First-principles data

Calculations on Nb$_2$O$_8$VW (Pm) (uniaxially strained by -3% along [100]) with DFT (PBEsol) (remark: doubtful) yield a density of states within about 0.4 eV of the Fermi energy of 0.480 states/eV per atom.

With LAK, we obtain for Ca$_2$O$_6$SbV (P2$_1$/c) a density of states within about 0.4 eV of the Fermi energy of 0.176 states/eV per atom, a degree of spin polarisation around E$_F$ of 70.77 % and a maximum spin magnetic moment on a single atom of 1.689 μB.

With rSCAN, we obtain for Co$_3$NiSi$_8$ (Cmmm) (under an applied pressure of 8 GPa) a density of states within about 0.4 eV of the Fermi energy of 0.249 states/eV per atom.

With DFT (PBE), we obtain for NiAs-type chromium monoantimonide (AFM, alternating (10$\bar{1}$0) planes) a density of states within about 0.4 eV of the Fermi energy of 0.685 states/eV per atom, a maximum spin magnetic moment on a single atom of 2.672 μB and an energy relative to the FM-initialized state of 92.43 meV per Cr atom. As measured, CrSb (B8_1 (NiAs type), P63/mmc) has an ordered moment of 2.7 μB (for Cr, given as 2S, below Neel point, neutron diffraction).

Calculations on TaNbC2 (C2/m) with r2SCAN meta-GGA yield a density of states within about 0.4 eV of the Fermi energy of 0.333 states/eV per atom.

Calculations on antiperovskite CCo$_3$Mg (NSP calculation) with r2SCAN meta-GGA yield a density of states within about 0.4 eV of the Fermi energy of 0.819 states/eV per atom.

With DFT (PBE), we obtain for AsPTa$_2$ (Pmm2) a density of states within about 0.4 eV of the Fermi energy of 0.196 states/eV per atom and a ΔE relative to the P$\bar{6}$m2 ordered structure (25% unlike pairs) of 7.679 meV per atom.

Calculations on As$_2$Cl$_2$NbV (P2/m) (+1% (010) biaxial strain) with DFT (PBEsol) (remark: doubtful: the average over energy may be far from the value at the Fermi level itself, and can even change the other way) yield a density of states within about 0.4 eV of the Fermi energy of 0.441 states/eV per atom.

With r2SCAN+rVV10, we obtain for O$_7$RuSr$_3$Ti (I4mm) (-4.5% (110) biaxial strain) a density of states within about 0.4 eV of the Fermi energy of 0.143 states/eV per atom and a degree of spin polarisation around E$_F$ of -66.18 %.

With DFT (PBE), we obtain for Nb$_2$O$_9$Pb$_3$Zr (Pm) a density of states within about 0.4 eV of the Fermi energy of 0.302 states/eV per atom.

With r2SCAN meta-GGA, we obtain for AlCo$_4$O$_8$Si (F$\bar{4}$3m) (uniaxially strained by +2.4% along [111]) (remark: doubtful: the cells may be in different spin or electronic states, so their differences needn't come from the stated change) a density of states within about 0.4 eV of the Fermi energy of 0.303 states/eV per atom, a degree of spin polarisation around E$_F$ of -99.72 % and a maximum spin magnetic moment on a single atom of 2.740 μB.

With PBE+D3(BJ), we obtain for WHf2ReS5Se3 (Pm) a density of states within about 0.4 eV of the Fermi energy of 0.423 states/eV per atom.

Calculations on B2 MnPd (Pm$\bar{3}$m) (-1.5% (110) biaxial strain) with DFT (PBEsol) yield a density of states within about 0.4 eV of the Fermi energy of 0.587 states/eV per atom, a maximum spin magnetic moment on a single atom of 3.740 μB, a ΔE vs. the undeformed cell of 5.071 meV per atom and a mean in-plane stress σ$_∥$ (positive = tensile) of -3.985 GPa. As measured, unstrained MnPd (P4/mmm) has an ordered moment of 4.4 μB (for Mn, neutron diffraction).

With DFT (PBEsol), we obtain for Ge$_4$Ni$_4$Pd$_3$Si (I4mm) (+1% (001) biaxial strain) a density of states within about 0.4 eV of the Fermi energy of 0.423 states/eV per atom, a ΔE vs. the undeformed cell of 1.865 meV per atom and a mean in-plane stress σ$_∥$ (positive = tensile) of 2.271 GPa.

Calculations on MoB4 (Pnnm) (on the lattice of CrB4) with DFT (PBEsol) yield a density of states within about 0.4 eV of the Fermi energy of 0.072 states/eV per atom.

Calculations on CSi$_{11}$ (Cm) with WC yield a density of states within about 0.4 eV of the Fermi energy of 0.081 states/eV per atom.